- NbSiP (P4/nmm), neutral phosphorus vacancy (VP), 24 atoms per supercell, pure elements as reference: SevenNet-l3i5 (machine-learned potential) defect formation energy 2.61 eV
- Ni6GaSi (P4/mmm): DFT (PBEsol) (remark: doubtful) density of states within about 0.4 eV of the Fermi level 0.730 states/eV per atom, spin polarisation near the Fermi level -16.77 %
- (110)-oriented Li2ZnGe surface (F-43m), 6.5 Å slab: DFT-LDA density of states within about 0.2 eV of the Fermi level 0.329 states/eV per atom
- AlNi (P4/mmm): DFT (PBEsol) (remark: doubtful: the cell and its end members may not have kept one structure) energy of mixing from Al and Ni in the Fm-3m structure -655.5 meV/atom
- (110)-oriented SnS surface (Pnma), 3.8 Å slab: DFT (PBEsol) surface energy 0.30 J/m²
- Be3Ti (C2/m), neutral beryllium vacancy (VBe) (site 2 of 3), 36-atom simulation cell: DFT (PBEsol) density of states within about 0.4 eV of the Fermi level 0.556 states/eV per atom, spin polarisation near the Fermi level -3.59 %, net spin moment of the cell 5.437 μB, largest spin moment on one atom 0.583 μB
- (100)-oriented tetragonal ZrO2 surface, 7.2 Å slab: DFT (PBEsol) surface energy 1.12 J/m² [experimental value: ZrO2 (tetragonal, P42/nmc): mean surface energy 0.9 J/m² (powder, nanostructure, surface enthalpy, nanocrystalline, area from XRD crystallite size, oxide melt solution calorimetry)]
- (110)-oriented SnSeS surface (Imma), 8.1 Å slab: DFT (r2SCAN) electron affinity 5.05 eV
- (110)-oriented W2Mo surface (Cmme), 3.8 Å slab: DFT (r2SCAN) (remark: doubtful: it includes the strain energy of another functional's geometry) surface energy 3.46 J/m²
- PbCdSSe (R3m), neutral S-on-Se antisite, 28-atom cell: rev-vdW-DF2 mean outward shift of the defect site's first shell of neighbours -0.070 Å, largest shift of a host atom 0.075 Å
- Sc4AlInN6 (Cmmm): DFT (PBEsol) calculated band gap 0.39 eV
- CaMgSi (Pnma), (010) surface, 4.4 Å film: revPBE+D3(BJ) (remark: doubtful: it includes the strain energy of another functional's geometry) surface energy 1.32 J/m²